According to DFT (PBEsol), tetragonal PbSiGe2 (P-4m2, No. 115) has a C33 of 85.44 GPa, a C44 of 37.67 GPa, a νH of 0.271, a longitudinal wave speed cL in a polycrystal of 3.975 km s⁻¹, an aggregate shear-wave velocity VS of 2.229 km s⁻¹ and a Debye characteristic temperature from elastic data of 249.8 K.
At the DFT (PBEsol) level, Hg2STe (R3m) shows a C33 of 80.61 GPa, a C44 of 11.21 GPa, a νH of 0.374, a longitudinal wave speed cL in a polycrystal of 2.906 km s⁻¹, an aggregate shear-wave velocity VS of 1.305 km s⁻¹ and a Debye characteristic temperature from elastic data of 141.1 K.